Task: estimate the r2SCAN+rVV10 result for the ligand transfer O* + Htfac → O-H* + tfac* (tfac = trifluoroacetylacetonate), which hands tfac to a top Ti atom (originally bonded to 5 O) on clean rutile TiO<sub>2</sub>(110) surface (surface area of 1.15 nm² per cell) (remark: sensitive to the slab's thickness).
Answer: Bader charge of the reacting Ti atom at the transition state 2.34 e and Bader charge of the reacting H atom at the transition state 0.66 e